DFT results

We ran PBEsol on r²SCAN geometries on an interstitial Ir impurity in a-Si:H with hydrogen concentration of 10 at.% (charge state 0, averaged over cells) (remark: not checked against measurements; a learned potential made the glass; a lower path may be missing; a saddle is unconfirmed) and found that its barrier to migrate 10 Å from its lowest site is 2.09 eV.
We ran PBEsol on r²SCAN geometries on an La atom dissolved interstitially in amorphous MgAl2O4 (charge state +3, averaged over cells) (remark: not checked against measurements; a learned potential made the glass; a lower path may be missing) and found that its barrier to migrate 10 Å from its lowest site is 4.09 eV.
We ran PBEsol on r²SCAN geometries on an extra Co atom in amorphous MgSiO3 (charge 0, mean over cells) (remark: not checked against measurements; a learned potential made the glass) and found that its barrier to migrate 10 Å from its lowest site is 1.36 eV.
We ran PBEsol on r²SCAN geometries on an interstitial Mo solute atom in hydrogenated amorphous silicon carbonitride SiCN:H (21% H) (charge state 0, averaged over cells) (remark: not checked against measurements; the glass is a bond-switching model; the guest binds to a flaw of the glass in some cells; a lower path may be missing; the glass settles at the lowest site, which raises the barrier) and found that its barrier to migrate 10 Å from its lowest site is 5.31 eV.
We ran DD-PBE0 on r²SCAN geometries on an additional Ag atom in phosphosilicate glass (PSG) containing one P atom for every eight Si atoms (charge state 0, averaged over cells) (remark: not checked against measurements; the glass is a bond-switching model) and found that its barrier to migrate 10 Å from its lowest site is 1.18 eV.
When an extra Rb atom in porous OSG (SiCOH) with CH3:Si = 2:3 (charge state +1, averaged over cells) is calculated with HSE06 on r²SCAN geometries (remark: not checked against measurements; the glass is a bond-switching model), the barrier to migrate 10 Å from its lowest site is 0.51 eV.
When an added W atom in organosilicate glass (SiCOH), methyl-to-silicon ratio 2:3 (charge state +1, averaged over cells) is calculated with DD-PBE0 on r²SCAN geometries (remark: not checked against measurements; the glass is a bond-switching model; a saddle is unconfirmed; a lower path may be missing), the barrier to migrate 10 Å from its lowest site is 3.33 eV.
When an Ir atom dissolved interstitially in amorphous TiO2 (charge state +1, averaged over cells) is calculated with HSE06 on r²SCAN geometries (remark: not checked against measurements; a learned potential made the glass), the barrier to migrate 10 Å from its lowest site is 2.66 eV.
We ran DD-PBE0 on r²SCAN geometries on an interstitial Ag solute atom in hydrogen-containing amorphous silicon nitride (SiN:H, 20% H) (charge state +1, averaged over cells) (remark: not checked against measurements; the glass is a bond-switching model; the guest binds to a flaw of the glass in some cells) and found that its barrier to migrate 10 Å from its lowest site is 1.12 eV.
We ran r²SCAN+rVV10 on r²SCAN geometries on an W atom dissolved interstitially in amorphous SiO2 (charge state +1, averaged over cells) (remark: the same calculation in r2SCAN missed its lab check; a learned potential made the glass; an electronic state is unsure) and found that its barrier to migrate 10 Å from its lowest site is 2.12 eV.
When an extra Ir atom in amorphous In2O3 (charge -1, mean over cells) is calculated with DFT-r2SCAN (remark: not checked against measurements; a learned potential made the glass; charge or spin leaves the guest in some cells; an electronic state is unsure; a lower path may be missing), the barrier to migrate 10 Å from its lowest site is 3.15 eV.
When an extra Ge atom in amorphous Ta3N5 (charge +4, mean over cells) is calculated with DFT-r2SCAN (remark: not checked against measurements; a learned potential made the glass; a lower path may be missing), the barrier to migrate 10 Å from its lowest site is 4.81 eV.
We ran HSE06 on r²SCAN geometries on an Co atom dissolved interstitially in amorphous ZrO2 (charge state +2, averaged over cells) (remark: not checked against measurements; a learned potential made the glass; a lower path may be missing) and found that its barrier to migrate 10 Å from its lowest site is 2.91 eV.
When an Sn atom dissolved interstitially in amorphous ZrO2 (charge state +4, averaged over cells) is calculated with HSE06 on r²SCAN geometries (remark: not checked against measurements; a learned potential made the glass; a saddle is unconfirmed; a lower path may be missing), the barrier to migrate 10 Å from its lowest site is 4.75 eV.
We ran PBEsol on r²SCAN geometries on an Rh atom dissolved interstitially in amorphous AlN (charge state 0, averaged over cells) (remark: not checked against measurements; a learned potential made the glass) and found that its barrier to migrate 10 Å from its lowest site is 3.09 eV.